formula & space group & theory & net magnetic moment μ [μB per atom] \\
\hline
trigonal Mg3 N1 Sb1 & P-3m1, trigonal & r2SCAN meta-GGA & 0.0 \\
monoclinic BaPdAl2O5 (barium palladium aluminum oxide) & Pc, monoclinic & r2SCAN meta-GGA & 0.0 \\